DFT results

| Compound | Space group | Method | Remark | Energy relative to the P321 structure [meV/atom] |
|---|---|---|---|---|
| rhombohedral MoAl<sub>5</sub> | R-3c, No. 167 | DFT-LDA | doubtful: it includes the strain energy of another functional's geometry | 2.20 |